DFT results

compound & space group & method & result \\
\hline
Cs$_3$VO(CO$_3$)(O$_2$)$_2$ & Cm, No. 8 & r2SCAN & valence-band hole effective mass at an angle of 9° to the reciprocal axis c* 16 m_0; hole effective mass along the b axis 32 m_0 \\
NiBrCl2 & P-1 & r2SCAN+U+rVV10 & hole effective mass m$_h$* at 6° from [100] 1.4 m_0; effective hole mass along a direction 6 degrees from the crystallographic b axis 4.0 m_0 \\
Yb5O4(SeO3)2Cl3 & C2/m & r2SCAN & hole effective mass along the b axis 1.4 m_0; effective hole mass parallel to a 34 m_0 \\
PdGeRuO$_6$ & P4$_2$nm, No. 102 & r2SCAN & hole effective mass in the ab plane 8.6 m_0; hole effective mass along [001] 0.95 m_0 \\
AmPO$_4$ monazite & - & r2SCAN & hole effective mass m$_h$* at 13° from [100] 9.3 m_0; hole effective mass along the b axis 21 m_0; valence-band hole effective mass at an angle of 13° to the reciprocal axis c* 22 m_0 \\
Ba2HfS4 & I4/mmm & r2SCAN+rVV10 & hole effective mass in the ab plane 1.7 m_0; hole effective mass along [001] 0.56 m_0 \\
Tl3MnIn3Br8 & R-3m & r2SCAN+U+rVV10 & hole effective mass in the ab plane 0.72 m_0; hole effective mass along [001] 0.54 m_0 \\
sodium thallium cobalt oxide (Na$_4$Tl$_3$CoO$_8$) & R$\bar{3}$m, No. 166 & r2SCAN & hole effective mass in the ab plane 5.9 m_0 \\
Tm$_2$Cu(SO$_4$)$_2$(TeO$_3$)$_2$ & P$\bar{1}$, No. 2 & r2SCAN & effective mass of holes in a direction inclined at 3° to [10$\bar{1}$] 26 m_0 \\
C$_7$H$_{12}$Cl$_3$CuNO & P$\bar{1}$, No. 2 & r2SCAN+rVV10 & hole effective mass along [001] 2.6 m_0 \\
CoRh$_2$GeO$_6$ & R3, No. 146 & r2SCAN+U & hole effective mass in the ab plane 7.0 m_0; hole effective mass along [001] 4.0 m_0 \\
tin tantalum niobium oxide (SnTaNbO$_6$) & Cm, No. 8 & r2SCAN & hole eff. mass (11° from c) 1.8 m_0; hole effective mass along the b axis 2.4 m_0; hole effective mass at 11° from the normal to the bc plane 8.8 m_0 \\
B$_2$CuO$_{16}$S$_4$ & P-1 & r2SCAN & hole effective mass at 14° from the normal to the bc plane 8.2 m_0; valence-band hole effective mass at an angle of 38° to the reciprocal axis c* 20 m_0 \\
CsYGeCl$_6$ & P312, No. 149 & r2SCAN+rVV10 & hole effective mass in the ab plane 13 m_0 \\
C$_{18}$H$_{17}$FN$_2$O & P$\bar{1}$, No. 2 & r2SCAN+rVV10 & hole effective mass at 4° from the normal to the bc plane 7.0 m_0; hole effective mass at 7° from the normal to the ac plane 28 m_0 \\
C$_{12}$H$_{12}$O$_6$P$_2$Pb & C2/c, No. 15 & r2SCAN+rVV10 & hole eff. mass (2° from c) 5.1 m_0; hole effective mass along the b axis 6.6 m_0; hole effective mass at 2° from the normal to the bc plane 20 m_0 \\